First-principles data

* amorphous SiO2 with 4.1 OH per nm², reaction O-SiH(NMe2)2* → O-SiH(NMeCH2)* + HNMe2 (hydrogen transfer between ligands; following O-H* + SiH(NMe2)3 → O-SiH(NMe2)2* + HNMe2; the grafted Si is bonded to one O of the surface), 1.45 nm² cell: transition-state theory on ωB97M-V//r2SCAN+rVV10 with a CCSD(T) cluster correction (remark: not checked against measurements; one patch of a glass that a learned potential made; the products lie above the transition state) log₁₀ of the first-order rate constant for barrier crossing at 100 °C, in s⁻¹ -21.7, log₁₀ of the first-order rate constant for barrier crossing at 200 °C, in s⁻¹ -14.3, log₁₀ of the first-order rate constant for barrier crossing at 300 °C, in s⁻¹ -9.5, log₁₀ of the first-order rate constant for barrier crossing at 400 °C, in s⁻¹ -6.1
* otherwise clean Ge(001)-2x1, the first atom's dimer partner being one Sn atom, reaction H* + H* → H2(g) (recombinative desorption) at neighbouring atoms of two dimers in one row (Ge-H and Ge-H), 2.56 nm² surface cell: transition-state theory on RPBE//r2SCAN+rVV10 (remark: r2SCAN+rVV10 missed its lab check on barriers) log₁₀ of the first-order rate constant for barrier crossing at 300 °C, in s⁻¹ 2.3, log₁₀ of the first-order rate constant for barrier crossing at 400 °C, in s⁻¹ 3.9, log₁₀ of the first-order rate constant for barrier crossing at 500 °C, in s⁻¹ 5.2